DFT results

* glassy (HfO$_{2}$)$_{0.857}$(Ta$_{2}$O$_{5}$)$_{0.114}$(La$_{2}$O$_{3}$)$_{0.029}$: r2SCAN+rVV10 (remark: a learned potential made the glass; this method failed its lab check; its conductivities tend to be low) k$_{AF}$ (T = 300 K) 0.810 W m-1 K-1, thermal diffusivity at 300 K 0.326 mm²/s
* glassy Si$_{85}$C$_{15}$ (at.%, mass density 2.364 g cm⁻³): r2SCAN+rVV10 (remark: a learned potential made the glass; this method failed its lab check; its conductivities tend to be low) k$_{AF}$ (T = 300 K) 0.706 W m-1 K-1, thermal diffusivity at 300 K 0.405 mm²/s
* glassy Si$_{12}$Te$_{49}$Se$_{39}$: r2SCAN+rVV10 (remark: a learned potential made the glass; this method failed its lab check; its conductivities tend to be low) k$_{AF}$ (T = 300 K) 0.128 W m-1 K-1, thermal diffusivity at 300 K 0.109 mm²/s
* amorphous Ge42Ti27Nb19Hf12 oxide: r2SCAN+rVV10 (remark: a learned potential made the glass; this method failed its lab check; its conductivities tend to be low) k$_{AF}$ (T = 300 K) 0.740 W m-1 K-1, thermal diffusivity at 300 K 0.336 mm²/s